DFT results

antipolar orthorhombic (Pbca) HfO2 with La on 6.25% of the cation sites and compensating vacancies on 1.56% of the O sites, clamped to the polar phase's (111) plane at 0% biaxial strain, in its own lowest orientation, one quasi-random Hf30La2O63 cell by r²SCAN+rVV10 => effective coordination number of La 6.5, mean bond length of La 2.385 Å, effective coordination number of Hf 6.7, mean bond length of Hf 2.133 Å, effective coordination number of O 3.4, mean bond length of O 2.137 Å
La-doped, O-deficient tetragonal HfO₂ (P42/nmc) with La on 12.5% of cation sites and compensating vacancies on 3.12% of O sites, clamped to the polar phase's (001) plane at +2% biaxial strain, in its own lowest orientation, one quasi-random Hf28La4O62 cell by r²SCAN+rVV10 (remark: the tetragonal cell is distorted, and is tetragonal only on average) => effective coordination number of La 7.2, mean bond length of La 2.457 Å, effective coordination number of Hf 6.2, mean bond length of Hf 2.130 Å, effective coordination number of O 3.1, mean bond length of O 2.147 Å